first intermediate in the aqueous cleavage of the Si-O bond of Si(OH)F2-OH by HF2⁻, 3 further explicit waters, etchant at 1 mol/L, associative path; at this point: adduct / ωB97M-V/SMD//B3LYP-D4 / Wiberg bond index of the Si–O bond to the leaving group 0.67 / central Si atomic charge (IAO) 2.00 e / IAO atomic charge on the departing O atom -0.89 e
first transition structure for scission of the Si-O bond of Si(OH)3-OSiF3, a molecular model of SiO2, by the F⁻ ion in water, 3 further explicit waters, etchant at 1 mol/L, associative path; at this point: Si-F forms / ωB97M-V/SMD//B3LYP-D4 / Wiberg bond index of the Si–O bond to the leaving group 0.58 / central Si atomic charge (IAO) 1.92 e / IAO atomic charge on the departing O atom -1.03 e / Si-F WBO (bond being formed) 0.17
second intermediate in the aqueous cleavage of the Si-O bond of Si(OSiH3)3-OH (a cluster model of SiO2) by HF with H3PO4, 3 further explicit waters, etchant at 1 mol/L, its parts already together, associative path; at this point: adduct / ωB97M-V/SMD//B3LYP-D4 / Wiberg bond index of the Si–O bond to the leaving group 0.72 / central Si atomic charge (IAO) 1.92 e / IAO atomic charge on the departing O atom -0.86 e / new-bond Si–F Wiberg index 0.52
first transition state in the aqueous cleavage of the Si-O bond of Si(CH3)(OH)2-OH (a cluster model of a low-k organosilicate) by HF2⁻, 3 further explicit waters, etchant at 1 mol/L, associative path; at this point: Si-F forms and H transfer / ωB97M-V/SMD//B3LYP-D4 / Wiberg bond index of the Si–O bond to the leaving group 0.70 / central Si atomic charge (IAO) 1.81 e / IAO atomic charge on the departing O atom -0.91 e / Si-F WBO (bond being formed) 0.24
first transition structure for scission of the Si-O bond of Si(OSiH3)F2-OSiH3, a molecular model of SiO2, by the F⁻ ion in water, 3 further explicit waters, etchant at 1 mol/L, associative path; at this point: Si-F forms / ωB97M-V/SMD//B3LYP-D4 / Wiberg bond index of the Si–O bond to the leaving group 0.75 / central Si atomic charge (IAO) 2.03 e / IAO atomic charge on the departing O atom -1.01 e / Si-F WBO (bond being formed) 0.15
first transition state in the aqueous cleavage of the Si-O bond of Si(NH2)(OH)2-OSiH3 (a cluster model of silicon oxynitride) by HF with H3O⁺, 3 further explicit waters, etchant at 1 mol/L, its parts already together, associative path; at this point: Si-F forms / ωB97M-V/SMD//B3LYP-D4 / Wiberg bond index of the Si–O bond to the leaving group 0.77 / central Si atomic charge (IAO) 1.93 e / IAO atomic charge on the departing O atom -1.01 e / Si-F WBO (bond being formed) 0.12
transition state in the aqueous cleavage of the Si-O bond of Si(OSiH3)(CH3)2-OSiH3 (a cluster model of a low-k organosilicate) by HF with H3O⁺, 3 further explicit waters, etchant at 1 mol/L, its parts already together, direct path with no adduct; at this point: Si-F forms, Si-O breaks and 3 H transfers / ωB97M-V/SMD//B3LYP-D4 / Wiberg bond index of the Si–O bond to the leaving group 0.46 / central Si atomic charge (IAO) 1.68 e / IAO atomic charge on the departing O atom -0.93 e / Si-F WBO (bond being formed) 0.29
the intermediate in the aqueous cleavage of the Si-O bond of Si(OH)3-OSO2OH (a cluster model of SiO2 in sulfuric acid) by water (helped by H3PO4), 3 further explicit waters, etchant at 1 mol/L, associative path; at this point: adduct / ωB97M-V/SMD//B3LYP-D4 / Wiberg bond index of the Si–O bond to the leaving group 0.50 / central Si atomic charge (IAO) 1.89 e / IAO atomic charge on the departing O atom -0.96 e